gallium zinc oxide (amorphous, 1 Ga per 5 Zn), Zn atom (bonded to 4 O; 3.43 Å from the defect) at interstitial H (charge -1; as H on metal; nearest metals Zn at 1.6 Å, Zn at 1.6 Å, Zn at 2.8 Å, Zn at 2.9 Å and Zn at 3.2 Å) by r2SCAN (remark: not checked against measurements; a learned potential made the glass; usually not the lowest form at this charge; includes a lasting rearrangement of the glass; without the cell's charged background, about 0.2 eV higher per unit of positive charge; with the core hole its sign may differ) → Zn 1s binding energy shift without final-state effects, relative to the Zn average in the defect-free film 0.25 eV, initial-state chemical shift of the Zn 1s XPS binding energy from the same atom's defect-free value -0.20 eV
gallium zinc oxide (amorphous, 1 Ga per 1 Zn), metal atom (of those within 4 Å) whose 1s level changes most at interstitial H (charge +1) by r2SCAN ΔSCF (remark: not checked against measurements; a learned potential made the glass; without the cell's charged background, about 0.2 eV higher per unit of positive charge; some sites include a lasting rearrangement of the glass) → lowest Zn 2p binding energy shift among 14 Zn sites with respect to the Zn average in the defect-free film -0.18 eV, Zn 2p core-level shift (CLS) from the mean Zn 2p BE of the defect-free film, maximum across the 14 sites that are Zn 0.92 eV
hydroxylated α-cristobalite SiO2(101) (single silanols, 4.9 OH/nm²), N atom (in Cl3H2NTa; bonded to 2 H and Ta) of the adsorbed product of the step O-TaCl4* + NH3 → O-TaCl3(NH2)* + HCl (earlier: TaCl5 binds at O-H and loses Cl as HCl), coverage 0.61 × 10¹⁴ cm⁻² by r2SCAN ΔSCF on r2SCAN+rVV10 geometries (remark: its lab check passed, but had no case like this; the product may have lower forms) → EB(N 1s) (adsorbate-free surface E_vac = 0, calibrated to one experimental line) 404.55 eV
PbSnSeTe in SnS-type monolayer form, Sn and Se up, Pb and Te down, clamped-lattice coherent switching, path coordinate s taken over all atoms by r2SCAN+rVV10 (remark: not checked against measurements) → metal polar displacement (armchair, s = 0.9 Å) -0.23 Å, metal polar displacement (armchair, s = 1.01 Å) -0.27 Å, metal polar displacement (armchair, s = 1.13 Å) -0.32 Å
elementary step CHCCHCHCHCC* + O* → CCCHCHCHCC* + OH* on Rh(100) by harmonic transition-state theory on RPBE//rev-vdW-DF2 → log10 k_fwd (s⁻¹ per site, unit coverages) at 200 °C -0.2, log10 k_fwd (s⁻¹ per site, unit coverages) at 300 °C 2.0, log10 k_fwd (s⁻¹ per site, unit coverages) at 400 °C 3.7, log10(k_rev/s⁻¹) at 300 °C, per site at unit coverages 3.6
monoclinic HfO2, Ca_Hf–H_i pair, charge 0, spin 1/2, about C1 symmetry, nucleus: H with 1 O at 0.99 Å, 1 Ca at 2.18 Å and 1 Hf at 2.43 Å, part of the defect, 2.99 Å from the atom with the most spin by DD-PBE0 on HSE06 geometries (remark: this charge is never the stable one) → isotropic hyperfine constant a of the ¹H nucleus -0.43 MHz, ¹H dipolar hyperfine coupling T (A∥ = a_iso + 2T) 2.12 MHz, Voronoi spin population of the atom 0.000 electrons
InGaZnO4 (amorphous, low density, 4.75 g/cm³), O atom (bonded to 2 In, 1 Ga and 1 Zn; 3.48 Å from the defect) at interstitial H (charge +1; as a hydroxyl; nearest metals Ga at 2.4 Å, Zn at 2.6 Å, In at 2.7 Å, Ga at 3.2 Å and Zn at 3.3 Å) by LAK on r2SCAN geometries (remark: such values missed their lab check; a learned potential made the glass; includes a lasting rearrangement of the glass) → nuclear quadrupole coupling constant C_Q of ¹⁷O 2.09 MHz
amorphous Si3N4 with 4.3 NH2 and 4.3 NH per nm², etch step (*N)SiF3 + HCl(g) → *NH + SiClF3(g) (HCl breaking the last Si-N back bond; once the site has reacted with 2 HF; the site also has a dative bond to *NH2), at the Si that starts bonded to F at 1.61, F at 1.61, F at 1.63, N at 1.73 and N at 2.15 Å, whose 1.73 Å bond breaks, 1.16 nm² cell by RPBE//r2SCAN+rVV10 (remark: not checked against measurements; its edge-sharing tetrahedra may be unusually reactive; one patch of a glass that a learned potential made; one site of one small amorphous model; the surface is metastable, as it has a lower form) → energy of the separated products relative to the separated reactants -0.61 eV
bixbyite In2O3, Zr_In–O_i pair, most stable geometry for each charge state by HSE06 (remark: not checked against measurements) → P_min (q = +1, EF at VBM), lowest principal value of the elastic dipole tensor Pij (P > 0 for expansion) 5.6 eV, middle of the three eigenvalues of the elastic dipole P, charge state q = +1, Fermi level pinned at the VBM, P > 0 for expansion 6.8 eV, largest elastic dipole eigenvalue at charge +1, Fermi energy at the valence-band maximum (positive if the lattice expands) 10.5 eV
the aqueous oxidation of the Si-Ge bond of Si(OH)F2-GeH3 (a cluster model of SiGe) by HO2⁻, 3 further explicit waters, etchant at 1 mol/L, multistep oxidation by LC-ωPBE-D3(BJ)/SMD//B3LYP-D4 (remark: this method missed its lab check; no saddle was found, so a constrained structure stands in for it) → ΔG‡(TS1) vs. separated reactants (Si–O formation, 25 °C) 17.2 kJ/mol
CCC on Al-terminated ZrAl3(110) with the ZrAl₃-type (D0₂₃) structure by rev-vdW-DF2 (remark: this method missed its lab check) → formation energy with CH4(g) and H2(g) as reference states 4.27 eV
GaN, Ga-site Tc, charge 0, atom: N with 3 Ga at 1.94 to 1.95 Å and 1 Tc at 2.00 Å, 2.0 Å from the defect by PBEsol ΔSCF on r2SCAN geometries (remark: such values missed their lab check) → N 1s binding energy shift with respect to the pristine bulk 0.01 eV